First-principles data

According to PBEsol, CoAgCu (No. 44) has an a-axis lattice constant of 2.626 Å, a b-axis length of 3.583 Å, a lattice constant c of 8.235 Å, a density of 9.872 g cm⁻³, a ⟨dNN⟩ of 2.557 Å and a minimum first-shell distance around Ag of 2.626 Å.

According to PBEsol+D3(BJ), mercuric sulfide (HgS) (No. 186) (+2.25% equibiaxial strain in (0001)) has an E_strained − E_unstrained of 7.258 meV atom⁻¹ and an average in-plane stress (tensile positive) of 2.152 GPa.

At the PBE level, Dy2Sm2Mn13C4 (No. 65) shows an a-axis lattice constant of 12.32 Å, a b-axis length of 12.52 Å and a lattice constant c of 3.923 Å.

According to HSE06@PBE, Ga8Se5S3 (P3m1) (-1.5% biaxial strain in the (0001) plane) has a calculated Eg^dir of 2.009 eV.